Simulation summary

crystal	symmetry	method	theoretical band gap [eV]	measured
PbF2	Fm-3m	HSE	5.7	band gap = 5.0 eV (cubic)
Sr2TaVO6	Fm-3m	r²SCAN	0.0	-
LiMg2OsH5	I4mm, #107	HSE	2.1	-
BaLu2MgO5	Immm, #71	HSE	4.4	-
TiBeC	I41md	r²SCAN	0.0	-
Li3SbO4	Cmcm, #63	HSE	4.0	-
Ni3ZnB2	P6222, #180	r²SCAN	0.0	-
RbIBr2	Pnma, #62	G0W0 with spin-orbit coupling	3.9	-
NaSrZrSbO6	F-43m	HSE	5.5	-
SnBiAsTe	R-3m, #166	HSE	0.0	-
BaMgTe2	I-42d, #122	HSEsol	2.3	-
tetragonal CsN3	-	DD-RSH-CAM with spin-orbit coupling	7.5	-
EuSb2O4I	P4/mmm, #123	r²SCAN	0.0	-
Na2C2O4	Immm	PBE0	5.3	-
BeB2O4	I-42d	HSE	9.6	-
ScMg2NiAl2	Cmcm, #63	GGA-PBE	0.0	-
Na2CuAuBr6	P1	HSE	1.0	-
SiHF3	Cmm2, #35	optB86b-vdW	6.6	-
Sr3Ga2P4	C2/c	HSE	1.8	-
LaBiThSe2	Pnma	HSE	0.0	-
CaCd2AsP	P2/m, #10	HSEsol	1.3	-
Ni5Pt4Al7	P-43m, #215	GGA-PBE	0.0	-
BaRh3PbP2	R-3m, #166	r²SCAN	0.0	-
NaAlS2	I-42d	DD-r2SCANH	6.0	-